formula  case  functional  remark  result
hydroxylated cubic bixbyite In2O3(111) (initial bridging OH density 3.4 nm⁻²) at an adsorbed HF coverage of 4.5 nm⁻²  surface unit cell of 1.78 nm²  r²SCAN+rVV10  a rebuilt layer, which a real surface needn't reach; from a provisional projection  ICOHP_avg,before of retained O–In back bonds for surface O that ends up bonded to 1 added H -4.01 eV; ⟨ICOHP⟩ of intact O–In backbonds, after modification, surface O with 1 added H -3.18 eV
HF-covered InP(110) (4.1 HF/nm², initially bare)  surface unit cell of 1.47 nm²  r²SCAN+rVV10  a rebuilt layer, which a real surface needn't reach; from a provisional projection  ICOHP_avg,before of retained P–In back bonds for surface P that ends up bonded to 1 added H -4.86 eV; ⟨ICOHP⟩ of intact P–In backbonds, after modification, surface P with 1 added H -4.45 eV